Within vdW-DF-cx, VPt3Te8 (vanadium platinum telluride) (P-3m1) is found to have a density of states N(E) averaged over approximately E_F ± 0.4 eV of 0.544 states/eV per atom, a degree of spin polarisation around E_F of 38.91 % and a maximum atom-resolved spin moment of 1.874 Bohr magnetons.

Sr4InAu3N4 (strontium indium gold nitride) (I4mm) was studied in DFT (r2SCAN), where its density of states N(E) averaged over approximately E_F ± 0.4 eV equals 0.684 states/eV per atom.

Ga4PSb3 (Cm) was studied in v2-sregTM, where its density of states N(E) averaged over approximately E_F ± 0.4 eV equals 0.049 states/eV per atom.

Within DFT-PBEsol, the point defect Nb_Pt^× (site 4 of 4) in Zr-Nb-Pt compound Zr2NbPt9 (P4/mmm) (calculated in a cell of 24 atoms) (remark: doubtful: the average over energy may be far from the value at the Fermi level itself, and can even change the other way) is found to have a density of states N(E) averaged over approximately E_F ± 0.4 eV of 0.421 states/eV per atom.

Within r²SCAN-L, Y3Sc3C2 (yttrium scandium carbide) (C2) is found to have a density of states N(E) averaged over approximately E_F ± 0.4 eV of 1.034 states/eV per atom.

The point defect H_i^× in YbMgGe (ytterbium magnesium germanide) (Pnma) (calculated in a cell of 24 atoms) was studied in hybrid DFT (HSE06), where its density of states N(E) averaged over approximately E_F ± 0.4 eV equals 0.315 states/eV per atom.

Cr5 Mg1 Se7 Te1 (R3m) was studied in DFT (r2SCAN) (remark: doubtful: the average over energy may be far from the value at the Fermi level itself, and can even change the other way), where its density of states N(E) averaged over approximately E_F ± 0.4 eV equals 0.276 states/eV per atom.

Within DFT (r2SCAN), a neutral Ca-on-Sr antisite (site 1 of 2) in Sr3Ca4Zn (P4/mmm) (32-atom cell) is found to have a density of states N(E) averaged over approximately E_F ± 0.4 eV of 1.088 states/eV per atom.